Crystal	Space group	System	Method	Remark	Result
ordered Hf0.5Zr0.5O2	Pc	defect pair of an yttrium substitutional on zirconium and a fluorine substitutional on oxygen, polar orthorhombic phase, Hf and Zr in alternate (001) planes, charge -1, spin 1/2, on the O site with 1 Hf and 2 Zr at a mean 2.11 Å, about C1 symmetry, nucleus: F with 1 Zr at 2.19 Å, 1 Hf at 2.21 Å and 1 Y at 2.34 Å, part of the defect, 2.19 Å from the atom with the most spin	PBEsol on HSE06 geometries	this charge is never the stable one	N↑ − N↓ in the atom's Voronoi cell 0.015 electrons
hafnon (hafnium orthosilicate)	-	defect pair of a lanthanum substitutional on hafnium and a fluorine substitutional on oxygen, charge -1, spin 1/2, about Cs symmetry, nucleus: Hf with 7 O at 2.07 to 2.22 Å and 1 F at 2.37 Å, 3.31 Å from the atom with the most spin	DFT-HSE06	this charge is never the stable one	N↑ − N↓ in the atom's Voronoi cell 0.015 electrons; integrated p spin density inside the atomic PAW sphere 0.001 electrons; d contribution to the site's PAW-sphere spin magnetisation 0.016 electrons